RbAgBr<sub>2</sub> (P4/nmm) by r2SCAN+D3(BJ)-ATM (remark: without LO-TO splitting) → highest Γ-point phonon frequency 170 1/cm
VWCN (Amm2) by DFT (PBEsol) (remark: without LO-TO splitting) → highest Γ-point phonon frequency 822 1/cm
Zr<sub>2</sub>PdBi<sub>3</sub> (P-4m2), cell parameters taken from Zr<sub>2</sub>PdSb<sub>3</sub> by DFT (r2SCAN) (remark: without LO-TO splitting) → highest Γ-point phonon frequency 191 1/cm
Y<sub>2</sub>Co<sub>2</sub>RhSn (C2/m) by PET-OMat-S (machine-learned potential) (remark: without LO-TO splitting) → highest Γ-point phonon frequency 284 1/cm
SrAu4P2 (R-3m) by hybrid DFT (HSE06) (remark: without LO-TO splitting) → highest Γ-point phonon frequency 240 1/cm
In<sub>2</sub>Ga<sub>3</sub>P<sub>3</sub>As<sub>2</sub> (R3m) by DFT (PBEsol) (remark: without LO-TO splitting) → highest Γ-point phonon frequency 361 1/cm
ZrTeHBr (R3m) by rVV10 (remark: without LO-TO splitting) → highest Γ-point phonon frequency 1015 1/cm
SrCuSi (P6<sub>3</sub>/mmc) by DFT (r2SCAN) (remark: without LO-TO splitting) → highest Γ-point phonon frequency 304 1/cm
VWGe<sub>2</sub>Si<sub>2</sub> (P4mm) by PET-OMAD-S (machine-learned potential) (remark: without LO-TO splitting) → highest Γ-point phonon frequency 387 1/cm
BaSrTe2 (R-3m), +3% uniaxial strain along [11-20], other dimensions held by SG4 (remark: without LO-TO splitting) → highest Γ-point phonon frequency 129 1/cm
In<sub>4</sub>Sb<sub>3</sub>Bi (P-43m), +3% isotropic strain within the (001) plane by DFT (PBEsol) (remark: without LO-TO splitting) → highest Γ-point phonon frequency 161 1/cm
ZnPt2In (Pmm2), on the lattice of MgPt2In by DFT (r2SCAN) (remark: without LO-TO splitting) → highest Γ-point phonon frequency 170 1/cm
AgCdBi (C2/m) by DFT (r2SCAN) (remark: without LO-TO splitting) → highest Γ-point phonon frequency 134 1/cm
Pb7S2Se2Te3 (C2/m) by DFT (r2SCAN) (remark: without LO-TO splitting) → highest Γ-point phonon frequency 182 1/cm
K<sub>5</sub>AuO<sub>2</sub>Se (P4/mmm) by hybrid DFT (HSE06) (remark: without LO-TO splitting) → highest Γ-point phonon frequency 607 1/cm
tetragonal PbO, [100] axis strained uniaxially by +1.6% by rVV10 (remark: without LO-TO splitting) → highest Γ-point phonon frequency 388 1/cm